DFT results

According to HSE06+D3, BiSbSSeTe [Pm] has a Sb2SSeTe–Bi2SSeTe mixing energy (Pm endmembers as reference) of -2.224 meV atom⁻¹.
According to rev-vdW-DF2, BiSb3S2Se2Te2 [Pm, #6] has a Sb2SSeTe–Bi2SSeTe mixing energy (Pm endmembers as reference) of 3.061 meV atom⁻¹.